ScNi2Ge3 (space group I4/mmm) by GGA-PBEsol (remark: without LO-TO splitting) => highest optical phonon frequency at Γ 321 cm-1